Calculated properties

Task: estimate the transition-state theory with Eckart tunneling on PW6B95-D3(BJ)//ωB97X-D3(BJ) result for the gas-phase protolysis Rh(CH2CHCHCH2)Cp + CH3C(O)OH → Rh(CH2CHCHCH2)(CH3C(O)O) + CpH (remark: the same calculation in ωB97M-V missed its lab check on rates).
Answer: log10 of the high-pressure-limit rate constant (cm³ molecule⁻¹ s⁻¹) at 100 °C -32.1, log10 of the high-pressure-limit rate constant (cm³ molecule⁻¹ s⁻¹) at 200 °C -28.6, log10 of the high-pressure-limit rate constant (cm³ molecule⁻¹ s⁻¹) at 300 °C -26.2 and log10 of the high-pressure-limit rate constant (cm³ molecule⁻¹ s⁻¹) at 400 °C -24.6

Q: What does transition-state theory with Eckart tunneling on ωB97M-V//ωB97X-D3(BJ) give for the gas-phase silylation VOCl3 + Si2Cl6 → VO(SiCl3)Cl2 + SiCl4 (remark: not checked against measurements)?
A: The log10 of the high-pressure-limit rate constant (cm³ molecule⁻¹ s⁻¹) at 100 °C is -47.4, the log10 of the high-pressure-limit rate constant (cm³ molecule⁻¹ s⁻¹) at 200 °C is -40.7, the log10 of the high-pressure-limit rate constant (cm³ molecule⁻¹ s⁻¹) at 300 °C is -36.3 and the log10 of the high-pressure-limit rate constant (cm³ molecule⁻¹ s⁻¹) at 400 °C is -33.2.

Task: estimate the transition-state theory with Eckart tunneling on PBE0-D3(BJ)//ωB97X-D3(BJ) result for the oxidative addition CuI(g) + CH3OH(g) → CuH(CH3O)I(g) (remark: the same calculation in ωB97M-V missed its lab check on rates; needs a change of spin, so may be far slower; may be far slower at low pressure; a path in another spin may be far faster).
Answer: log10 of the high-pressure-limit rate constant (cm³ molecule⁻¹ s⁻¹) for the triplet pathway at 100 °C -47.9, log10 of the high-pressure-limit rate constant (cm³ molecule⁻¹ s⁻¹) for the triplet pathway at 200 °C -40.5, log10 of the high-pressure-limit rate constant (cm³ molecule⁻¹ s⁻¹) for the triplet pathway at 300 °C -35.6 and log10 of the high-pressure-limit rate constant (cm³ molecule⁻¹ s⁻¹) for the triplet pathway at 400 °C -32.1

Task: estimate the transition-state theory with Eckart tunneling on r2SCAN-D4//ωB97X-D3(BJ) result for the gas-phase conversion of GeCl4 to GeCl3OCH(CH3)2 via protonolysis by CH3CH(CH3)OH with release of HCl (remark: the same calculation in ωB97M-V missed its lab check on rates).
Answer: log10 of the high-pressure-limit rate constant (cm³ molecule⁻¹ s⁻¹) at 100 °C -22.0, log10 of the high-pressure-limit rate constant (cm³ molecule⁻¹ s⁻¹) at 200 °C -20.6, log10 of the high-pressure-limit rate constant (cm³ molecule⁻¹ s⁻¹) at 300 °C -19.6 and log10 of the high-pressure-limit rate constant (cm³ molecule⁻¹ s⁻¹) at 400 °C -18.9

Q: What does transition-state theory with Eckart tunneling on PW6B95-D3(BJ)//ωB97X-D3(BJ) give for the gas-phase protolysis AlH(CH3)2 + CH3C(O)OH → AlH(CH3C(O)O)(CH3) + CH4 (remark: the same calculation in ωB97M-V missed its lab check on rates; in ωB97M-V at 300 °C it's limited by collisions, so only an upper bound; overstated, as the saddle lies below the reactants)?
A: The log10 of the high-pressure-limit rate constant (cm³ molecule⁻¹ s⁻¹) at 100 °C is -9.4, the log10 of the high-pressure-limit rate constant (cm³ molecule⁻¹ s⁻¹) at 200 °C is -9.3, the log10 of the high-pressure-limit rate constant (cm³ molecule⁻¹ s⁻¹) at 300 °C is -9.3 and the log10 of the high-pressure-limit rate constant (cm³ molecule⁻¹ s⁻¹) at 400 °C is -9.5.

Q: What does transition-state theory with Eckart tunneling on PW6B95-D3(BJ)//ωB97X-D3(BJ) give for the gas-phase silylation IrCl3 + SiH2Cl2 → Ir(SiHCl2)Cl2 + HCl (remark: not checked against measurements; overstated, as the saddle lies below the reactants; strong spin-orbit coupling is left out)?
A: The log10 of the high-pressure-limit rate constant (cm³ molecule⁻¹ s⁻¹) at 100 °C is -9.6, the log10 of the high-pressure-limit rate constant (cm³ molecule⁻¹ s⁻¹) at 200 °C is -9.7, the log10 of the high-pressure-limit rate constant (cm³ molecule⁻¹ s⁻¹) at 300 °C is -10.3 and the log10 of the high-pressure-limit rate constant (cm³ molecule⁻¹ s⁻¹) at 400 °C is -10.8.

Task: estimate the transition-state theory with Eckart tunneling on r2SCAN-D4//ωB97X-D3(BJ) result for the gas-phase abstraction Ru(cod)(CO)3 + CH3 → Ru(cyclo[CH2CH2CHCHCH2CHCHCH])(CO)3 + CH4 (cod: 1,5-cyclooctadiene) (remark: not checked against measurements).
Answer: log10 of the high-pressure-limit rate constant (cm³ molecule⁻¹ s⁻¹) at 100 °C -14.7, log10 of the high-pressure-limit rate constant (cm³ molecule⁻¹ s⁻¹) at 200 °C -14.5, log10 of the high-pressure-limit rate constant (cm³ molecule⁻¹ s⁻¹) at 300 °C -14.2 and log10 of the high-pressure-limit rate constant (cm³ molecule⁻¹ s⁻¹) at 400 °C -14.1

Task: estimate the transition-state theory with Eckart tunneling on ωB97M-V//ωB97X-D3(BJ) result for the gas-phase ligand-exchange reaction ReF6 + BH3 → ReHF5 + BH2F (remark: not checked against measurements; strong spin-orbit coupling is left out).
Answer: log10 of the high-pressure-limit rate constant (cm³ molecule⁻¹ s⁻¹) at 100 °C -17.3, log10 of the high-pressure-limit rate constant (cm³ molecule⁻¹ s⁻¹) at 200 °C -16.3, log10 of the high-pressure-limit rate constant (cm³ molecule⁻¹ s⁻¹) at 300 °C -15.6 and log10 of the high-pressure-limit rate constant (cm³ molecule⁻¹ s⁻¹) at 400 °C -15.1

Task: estimate the transition-state theory with Eckart tunneling on r2SCAN-D4//ωB97X-D3(BJ) result for the gas-phase ligand exchange RhCl3 + BBr3 → RhBrCl2 + BBr2Cl (remark: not checked against measurements; in ωB97M-V at 300 °C it's limited by collisions, so only an upper bound; a ground state's spin is unsure; a lower saddle may exist; overstated, as the saddle lies below the reactants).
Answer: log10 of the high-pressure-limit rate constant (cm³ molecule⁻¹ s⁻¹) at 100 °C -9.7, log10 of the high-pressure-limit rate constant (cm³ molecule⁻¹ s⁻¹) at 200 °C -9.6, log10 of the high-pressure-limit rate constant (cm³ molecule⁻¹ s⁻¹) at 300 °C -9.6 and log10 of the high-pressure-limit rate constant (cm³ molecule⁻¹ s⁻¹) at 400 °C -9.8

Q: What does transition-state theory with Eckart tunneling on PW6B95-D3(BJ)//ωB97X-D3(BJ) give for the gas-phase ligand exchange ReF6 + SiH2I2 → ReF5I + SiH2FI (remark: not checked against measurements; strong spin-orbit coupling is left out)?
A: The log10 of the high-pressure-limit rate constant (cm³ molecule⁻¹ s⁻¹) at 100 °C is -27.5, the log10 of the high-pressure-limit rate constant (cm³ molecule⁻¹ s⁻¹) at 200 °C is -25.0, the log10 of the high-pressure-limit rate constant (cm³ molecule⁻¹ s⁻¹) at 300 °C is -23.3 and the log10 of the high-pressure-limit rate constant (cm³ molecule⁻¹ s⁻¹) at 400 °C is -22.1.

Task: estimate the transition-state theory with Eckart tunneling on ωB97M-V//ωB97X-D3(BJ) result for the gas-phase ligand exchange PtH(CH3)(cod) + AlH3 → PtH2(cod) + AlH2(CH3) (cod: 1,5-cyclooctadiene) (remark: not checked against measurements; in ωB97M-V at 300 °C it's limited by collisions, so only an upper bound; one step's saddle wasn't found in DFT; overstated, as the saddle lies below the reactants).
Answer: log10 of the high-pressure-limit rate constant (cm³ molecule⁻¹ s⁻¹) at 100 °C -9.4, log10 of the high-pressure-limit rate constant (cm³ molecule⁻¹ s⁻¹) at 200 °C -9.3, log10 of the high-pressure-limit rate constant (cm³ molecule⁻¹ s⁻¹) at 300 °C -9.4 and log10 of the high-pressure-limit rate constant (cm³ molecule⁻¹ s⁻¹) at 400 °C -9.8

Task: estimate the transition-state theory with Eckart tunneling on ωB97M-V//ωB97X-D3(BJ) result for the gas-phase abstraction Ti(N(CH3)2)2Cl2 + CH3 → Ti(CH3NCH2)(N(CH3)2)Cl2 + CH4 (remark: not checked against measurements).
Answer: log10 of the high-pressure-limit rate constant (cm³ molecule⁻¹ s⁻¹) at 100 °C -17.9, log10 of the high-pressure-limit rate constant (cm³ molecule⁻¹ s⁻¹) at 200 °C -17.0, log10 of the high-pressure-limit rate constant (cm³ molecule⁻¹ s⁻¹) at 300 °C -16.4 and log10 of the high-pressure-limit rate constant (cm³ molecule⁻¹ s⁻¹) at 400 °C -15.9